Calculated properties

crystal	theory	remark	binding energy of the free neutral atom to the sheet (positive if bound) [eV]
Ag adsorbed on free-standing single-layer 2H-MoSe2	r2SCAN+rVV10	not checked against measurements	0.85
substrate-free 1L 2H-WSe2 containing an intralayer B interstitial	rev-vdW-DF2	the same atoms are lower as another defect; not checked against measurements	3.28